Computed values

When Ba2HfS2Se2 (I4/mmm) is calculated with TASK (remark: doubtful), the mean electron mass is 0.30 m_e.
We ran r2SCAN meta-GGA on Sr2Ga3Ge (Pmm2) and found that its density of states within about 0.2 eV of the Fermi level is 0.271 states/eV per atom, its Drude plasma energy (mean over directions) is 3.100 eV and its resistivity times mean free path, ρλ (mean over directions) is 30.94 10⁻¹⁶ Ω m².
We ran LDA+SOC on CaMgBiH (P4/nmm) and found that its energy of formation is -0.6 eV/atom.
We ran HISS+SOC on Na2CaHfTe4 (P2/m) (biaxial ε∥ = -2.4%, (001) plane) and found that its computed band gap is 0.7 eV.